Simulation summary

r²SCAN gives B at the fcc Rh Σ7 (321)[-111] symmetric tilt GB (solute concentration at the boundary of 1 atom/0.81 nm²) (remark: this method missed its lab check) a lowest segregation energy, referenced to an interstitial site in bulk Rh (negative values favour segregation) of -1.07 eV.

PBEsol predicts that H segregant at the O-terminated Rh(111)/SiO2(0001) coincidence interface (SiO2 as α-quartz) (0.81 nm² of interface per solute atom, surface cell ratio 13:4, relative rotation 13.9°, residual SiO2 strain -1.5% / -1.5%) (remark: not checked against measurements; an idealized interface, with no sites tried inside the SiO2) has a lowest segregation energy, referenced to an interstitial site in bulk Rh (negative values favour segregation) of -1.04 eV.

RPBE gives B solute at the Rh(111)∥bcc-Ta(110) CSL interface (1 solute per 0.75 nm², 6:5 surface unit cell match, twist angle 19.5°, Ta strain -0.4% and -2.4%) (remark: not checked against measurements; an idealized interface, with no sites tried inside the Ta) a lowest segregation energy, referenced to an interstitial site in bulk Rh (negative values favour segregation) of -0.25 eV.

r²SCAN predicts that O-segregated Rh(111)/TiN(001) coincidence interface (solute replacing Rh, d = 0.7 Å from the interface plane, solute density 1/1.00 nm⁻², coincidence cell 16:11, twist 4.3°, ε(TiN) = 2.4%, -0.8%) (remark: not checked against measurements; an idealized interface, with no sites tried inside the TiN; the solute relaxes over 1 Å off that site) has a segregation energy relative to an interstitial site in bulk Rh (negative = favorable segregation) of -1.88 eV.

r²SCAN gives interfacial N in the Rh(111)/Ta-TaN(0001) coincidence interface (Ta-terminated TaN, WC structure type) (1.00 nm² of interface per solute atom, surface cell ratio 16:13, relative rotation 13.9°, residual TaN strain 1.5% / 1.5%) (remark: not checked against measurements; an idealized interface, with no sites tried inside the TaN) a lowest segregation energy, referenced to an interstitial site in bulk Rh (negative values favour segregation) of -2.34 eV.

RPBE gives C at the coherent interface of Rh(111) with Ru(0001) (one solute atom per 0.75 nm², matched at 1:1 surface cells, rotated by 0°, Ru strained by -0.6% and -0.6%) (remark: not checked against measurements; an idealized interface, with no sites tried inside the Ru) a lowest segregation energy, referenced to an interstitial site in bulk Rh (negative values favour segregation) of -0.08 eV.